a shorted MIM capacitor with a wurtzite Al0.67Sc0.33N(0001) dielectric and Pt(111) electrodes (8 cation planes thick, ordered alloy with zigzag chains of the rarer cation, fcc Pt strained to fit the film, abrupt single-domain model, with 1/3 N added for each outermost cation at its top interface, polarized away from the top interface, planes counted from the interface that the polarization points away from) was studied in r2SCAN+rVV10 (remark: not checked against measurements), where its average Bader charge of the cations in cation plane 7 equals 2.23 e and its average Bader charge of the cations in cation plane 8 equals 2.19 e.
Within ωB97M-V/C-PCM//B3LYP-D4, the aqueous cleavage of the Si-O bond of SiF2-O in the ring SiF2O(SiH2O)3 (a cluster model of SiO2) by HF (microsolvated by 3 extra waters, 1 mol/L etchant, associative route) (remark: this method missed its lab check) is found to have a Δ‡G at 25 °C (greatest increase from the reactants or any preceding local minimum) of 59.0 kJ mol⁻¹ and a common logarithm of the transition-state theory (TST) rate per bond per second in 1 molar etchant at 25 °C of 2.5.
the gas-phase ligand exchange Ir(acac)(cod) + SiH2Cl2 → Ir(cod)Cl + SiH2ClOC(CH3)(CHC(CH3)(O)) (acac: acetylacetonate, cod: 1,5-cyclooctadiene) was studied in ωB97X-D3(BJ), where its singlet TS entropy relative to isolated reactants (T = 298 K, p = 1 bar) equals -188.4 J/(mol K) and its ΔZPVE from the separated reactants to the singlet TS equals 3.4 kJ mol⁻¹.
Within r2SCAN+rVV10 on r2SCAN geometries, an extra Ru atom in phosphosilicate glass with one P to eight Si (charge state 0, averaged over cells) (remark: not checked against measurements; the glass is a bond-switching model) is found to have a migration energy barrier to a distance of 10 Å, referenced to the lowest site of 1.97 eV.
Within ωB97M-V//ωB97X-D3(BJ), the unimolecular decomposition of the isolated Rh(PF3)3 cation to Rh(PF3)2 + PF3⁺ (remark: not checked against measurements) is found to have a dissociation energy D_0 of 5.36 eV.
The B(Si)-Co(i) associate in diamond cubic silicon (charge 0, spin 1, about C3v symmetry, nucleus: Co with 1 B at 2.17 Å and 9 Si at 2.44 to 2.79 Å, part of the defect and with the most spin) was studied in r2SCAN on HSE06 geometries (remark: not checked against measurements), where its quadrupolar coupling constant C_Q of ⁵⁹Co equals -10.6 MHz.
Within LAK on r2SCAN geometries, an O atom (bonded to 2 In and 2 Zn; 2.83 Å from the defect) at an O vacancy holding two H (charge 0; as two H on metals; the missing O was bonded to 1 In, 1 Ga and 2 Zn; nearest metals Zn at 2.0 Å, Zn at 2.0 Å, Ga at 2.5 Å, In at 2.8 Å and Zn at 3.1 Å) in a-In–Ga–Zn–O with cation ratio In:Ga:Zn = 2:1:2 (remark: such values missed their lab check; a learned potential made the glass; includes a lasting rearrangement of the glass) is found to have a ¹⁷O quadrupole coupling C_Q (eQV_zz/h) of -2.42 MHz.
Within optB88-vdW//r2SCAN+rVV10, tricarbonyl(1,3-cyclohexadiene)ruthenium adsorbed on a full inhibitor layer of butylphosphonic acid (bound by BuPO3H2 + OH* → PC4H10O3* + H2O; 3.4 per nm²) on amorphous SiO2 with 4.1 OH per nm² (1.45 nm² cell) (remark: not checked against measurements; one patch of a glass that a learned potential made; the slab has a lower form) is found to have an energy of molecular adsorption, with negative values meaning bound of -1.00 eV.
Within rev-vdW-DF2, Cl overlayer of adatoms on Si-terminated Mo3Si(110) (cell cross-section 1.35 nm^2) (remark: not checked against measurements; the surface itself rearranges) is found to have a ΔE_f per adsorbate at 10.3 nm^-2 vs. Cl2(g), mean of -1.67 eV and a ΔE_f per adsorbate at 11.8 nm^-2 vs. Cl2(g), mean of -1.51 eV.
Within rev-vdW-DF2//r2SCAN+rVV10, the reaction Ga* + 3 F* + C2H6(g) → Ga vacancy + GaF2(C2H5)(g) + HF(g) at a top Ga atom (originally bonded to 5 F) on GaF3(01-12), fivefold site (2.01 nm^2 surface supercell) (remark: r2SCAN+rVV10 missed its lab check on which materials etch) is found to have a total reaction energy per atom removed of 4.23 eV.
Within r2SCAN on HSE06 geometries, the La(Hf)-H(i) associate in m-hafnium oxide (charge +1, spin 1/2, about C1 symmetry, nucleus: O with 1 O at 2.09 Å and 4 Hf at 2.20 to 2.47 Å, 2.09 Å from the atom with the most spin) (remark: in a test radical the isotropic part was over 25% off the all-electron value) is found to have a ¹⁷O hyperfine coupling (A_xx + A_yy + A_zz)/3 of -93.6 MHz and a ¹⁷O dipolar hyperfine coupling T (A∥ = a_iso + 2T) of -69.6 MHz.
polar orthorhombic (Pca21) Hf0.5Zr0.5O2 with Sr on 3.12% of the cation sites and compensating vacancies on 1.56% of the O sites ((001) film at 0% biaxial strain, one quasi-random Zr16Hf15SrO63 cell, single domain, axis 1 the long one and 3 along the polarization as counted from fluorite) was studied in r²SCAN (remark: not checked against measurements), where its piezoelectric strain coefficient d33,f of a clamped thin film, normal to the film plane equals -3.54 pm/V.
Al(CH2CHCH2)(C2H5)(a) → Al(CH2CHCH2)(a) + C2H5(a), NiAl(110), Al/Ni termination was studied in r2SCAN+rVV10//rev-vdW-DF2 (remark: this method puts whole depositions too far uphill), where its ΔE of reaction with adsorbates at infinite separation equals 0.58 eV.
Iodoethane adsorbed on a-Si3N4 with 4.3 NH2/nm² and 4.3 NH/nm² (simulation cell cross-section 1.16 nm²) was studied in r2SCAN+rVV10 (remark: not checked against measurements; one patch of a glass that a learned potential made; the slab has a lower form), where its energy of molecular adsorption, with negative values meaning bound equals -0.60 eV.
Within r2SCAN with HSE06 band edges, W on Y's site in rhombohedral YOF [R-3m] (remark: such peaks were too low in GaN) is found to have an emission peak energy for radiative hole capture in charge state +1 of 2.03 eV.
the splitting of a free MnI(CO) molecule into neutral Mn(CO) and I fragments was studied in B2GP-PLYP-D3(BJ)//ωB97X-D3(BJ) (remark: not checked against measurements; spin-contaminated; a ligand is only loosely held, with no true bond), where its 0 K bond dissociation energy equals 2.49 eV.
wurtzite GaN co-doped with Zn (16.7% of cation sites) and Zr (16.7% of cation sites) (fully relaxed, single Ga32Zn8Zr8N48 SQS) was studied in r2SCAN+rVV10 (remark: not checked against measurements), where its longitudinal acoustic velocity along c (open circuit) equals 7.00 km/s.
HfCp(NMe2)3 adsorbed on bare β-Ga2O3(010) (0.73 intact molecules per nm²) was studied in ωB97M-V//r2SCAN+rVV10 (remark: not checked against measurements; partly dissociated, with a bond stretched by over 18%; the surface is metastable, as it has a lower form; a bond of the surface opens), where its adsorption energy, defined as E(adsorbate/surface) − E(surface) − E(free adsorbate) equals -4.51 eV.
Within r2SCAN-D4/SMD//B3LYP-D4, the aqueous cleavage of the Ge-Sn bond of GeH3-SnH3 (a cluster model of GeSn) by HF (3 further explicit waters, etchant at 1 mol/L, direct path with no adduct) (remark: this method missed its lab check) is found to have a Δ‡G at 25 °C (greatest increase from the reactants or any preceding local minimum) of 132.8 kJ mol⁻¹ and a common logarithm of the transition-state theory (TST) rate per bond per second in 1 molar etchant at 25 °C of -10.5.
hydrogen interstitial close to the amorphous Al2O3/amorphous InGa3Zn2O8 interface (on the a-InGa3Zn2O8 side, 0.6 Å from interface 1, bonds: 1 O at charge +1, 1 Ga and 1 Zn at charge -1) was studied in HSE (remark: one site in one model; one charge is only metastable; the H stays a proton, with its electrons on the stack's own atoms; not converged with the cell's size; this method missed its lab check; includes rebonding), where its ε_vert(0→+1) − E_VBM(a-InGa3Zn2O8) equals 1.81 eV, its E_rel (q: 0 → +1, after the vertical transition) equals 3.53 eV and its configuration-coordinate difference ΔQ between the +1 and 0 charge states equals 24.9 amu^½ Å.
An O atom (bonded to 3 Ga at 1.88 to 1.98 Å) in amorphous In-Ga oxide (In:Ga = 1:1) (defect-free, quenched sample 2) was studied in r2SCAN with semicore states (remark: such values missed their lab check; a learned potential made the glass), where its ¹⁷O quadrupole coupling C_Q (eQV_zz/h) equals 5.47 MHz.
Within RPBE, an adsorbed Si atom on Si-terminated RuSi(210) (CsCl structure) (without reconstruction, thermodynamically most stable termination) (remark: not checked against measurements; this ideal face wouldn't be stable in equilibrium) is found to have an E_f^eff at 300 °C (relative to stoichiometric bulk) of -0.43 eV.
Within r2SCAN+rVV10 on rev-vdW-DF2 geometries, an ordered monolayer of the carboxylic acid C3H6O2 (R-COOH → RCOO* + ½ H2, R = ethyl) on pristine Cu(100) (remark: not checked against measurements; a small difference, which magnifies errors) is found to have an incremental reaction energy per added molecule (3.94 → 4.51 nm⁻², negative if exothermic) of -1.4 eV and an incremental reaction energy per added molecule (4.51 → 5.26 nm⁻², negative if exothermic) of -1.5 eV.
Within HSE, a V_N in a TiN(001)-electrode stack of amorphous ZrO2 (interface 1, electrode-side interfacial plane, coordination 5 Ti, 8.6×10^13 cm^-2) (remark: one site in one model; far spins add noise; not checked against measurements) is found to have an E_f(E_F,electrode) relative to molecular N2 of 2.64 eV.